* tetragonal CuGa$_{4}$Rh$_{3}$Y$_{2}$ (P$\bar{4}$m2): r²SCAN unscreened Drude plasma energy 4.35 eV, lowest bare plasma energy over all polarisations 3.06 eV, energy of the lowest-lying plasmon 14.47 eV, −ε′/ε″ (633 nm) 0.57, solar absorptance α$_{s}$ (opaque) 36 %, luminous transmittance T$_{lum}$ for a 10 nm thin film 35 %
* orthorhombic AuBa (Cmcm): r²SCAN spectral width of the hyperbolic regime 0.00 eV, interband ε$_{2}$ averaged over 800–2500 nm 17
* trigonal Cl$_{6}$CoNiTl (P312): r²SCAN+U+rVV10 hull distance 137 meV/atom, density 3.98 g/cm3, E$_{form}$ (SOC) -0.869 eV atom⁻¹
* tetragonal BaBeH$_{4}$ (P4$_{2}$/nmc): r²SCAN+SOC valence-band spin-splitting energy 0.00 meV, valence-band spin-splitting coefficient α 0.00 eV Å, spin-orbit-induced spin splitting in the conduction band 0.00 meV, conduction-band spin-splitting coefficient α 0.00 eV Å
* orthorhombic As$_{2}$CaNi (Cmcm): r²SCAN unscreened Drude plasma energy 4.47 eV, lowest bare plasma energy over all polarisations 2.61 eV, energy of the lowest-lying plasmon 16.29 eV, −ε′/ε″ (633 nm) 0.16, solar absorptance α$_{s}$ (opaque) 44 %, luminous transmittance T$_{lum}$ for a 10 nm thin film 39 %
* monoclinic As$_{2}$La$_{6}$SiTe$_{3}$ (C2/m): r²SCAN+rVV10 principal component of the electric field gradient at the silicon site 0.38 ×10²¹ V/m², Si quadrupolar asymmetry parameter η$_{Q}$ 0.20, principal component of the electric field gradient at the arsenic site 1.07 ×10²¹ V/m², As quadrupolar asymmetry parameter η$_{Q}$ 0.38, As quadrupolar coupling magnitude 8.07 MHz, As NQR frequency ν$_{NQR}$ (highest line) 4.13 MHz
* rhombohedral CrNb$_{3}$O$_{24}$P$_{6}$ (R3): r²SCAN+U hydrostatic pressure coefficient of the energy gap -9.9 meV/GPa, calculated band-gap deformation potential dE_g/d ln V 0.66 eV, calculated dE_g^dir/d ln V 0.31 eV, fractional change in magnetic moment per fractional change in volume -0.04, modulus of hydrostatic compression 66.8 GPa
* monoclinic O$_{12}$Pm$_{5}$Re$_{2}$ (C2/m): r²SCAN splitting between the top valence band and the next same-spin band 0.13 eV
* Tl5NpO6 (C2/m): r²SCAN 5f-projected electron count per Np site in the occupied bands 3.5, Np 5f-band center vs. VBM (occupied states) -2.04 eV, 2p-projected electron count per O site in the occupied bands 4.6, O 2p-band center vs. VBM (occupied states) -2.26 eV
* triclinic AgF$_{8}$Na$_{2}$Rb (P$\bar{1}$): r²SCAN average Bader volume of Rb 25.6 Å³, average Bader volume of Na 8.7 Å³, average Bader volume of Ag 11.1 Å³, average Bader volume of F 16.0 Å³
* cubic AgF$_{12}$Rb$_{4}$Zn$_{3}$ (Im$\bar{3}$m): r²SCAN interband imaginary permittivity ε″ at 0.5 eV 0.00, interband imaginary permittivity ε″ at 0.75 eV 0.00, interband imaginary permittivity ε″ at 1 eV 0.00, interband imaginary permittivity ε″ at 1.25 eV 1.0, interband imaginary permittivity ε″ at 1.5 eV 1.1, interband imaginary permittivity ε″ at 2 eV 0.61
* hexagonal Al$_{3}$PdTa$_{2}$ (P6$_{3}$/mmc): r²SCAN interband imaginary permittivity ε″ at 3 eV 14, interband imaginary permittivity ε″ at 5 eV 9.6